DFT results

1. (50-51) twin interface in TaN (WC type): DFT (PBEsol) (remark: not checked against measurements; a lower structure may exist) work of separation 4.02 J/m²
2. wurtzite AlN with Ga on 4.17% of the cation sites and Lu on 4.17% of the cation sites, stress-free, one quasi-random Al44Ga2Lu2N48 cell, uniform polarization reversal through the layered hexagonal structure: r2SCAN+rVV10 (remark: not checked against measurements) switching barrier 230.3 meV per formula unit, energy of the reversed state relative to the start, with the dopants left in place 0.8 meV per formula unit, spontaneous polarization (half the charge switched along c) 132.0 μC/cm²
3. 2×1-reconstructed Si(001), otherwise H-terminated, reaction GeH3SiH3(g) → GeH3* + SiH3* (dissociative adsorption) at neighbouring atoms of two dimers in one row (bare Si and bare Si), in-plane supercell area 2.36 nm²: transition-state theory on RPBE//r2SCAN+rVV10 (remark: r2SCAN+rVV10 missed its lab check on barriers) log10 of the rate of crossing the barrier in s⁻¹ (from the gas at 1 Torr, per free site, 400 °C) -2.7, log10 of the rate of crossing the barrier in s⁻¹ (from the gas at 1 Torr, per free site, 600 °C) -1.8, log10 of the rate of crossing the barrier in s⁻¹ (from the gas at 1 Torr, per free site, 800 °C) -1.2, log10 of the rate of crossing the barrier in s⁻¹ (from the gas at 1 Torr, per free site, 1000 °C) -0.7
4. a free-standing (010) film of 6 cation layers cut from brookite (Pbca) TiO2, indexed on a 9.2 × 5.4 × 5.1 Å cell, with 2 HF taken up on each face per 47 Å² cell: one-shot HSE06 on r2SCAN+rVV10 orbitals and geometries (remark: not checked against measurements; sensitive to the arrangement of H) change in ionisation energy from the bare film (from the bulk band edge, mean of both faces) 0.64 eV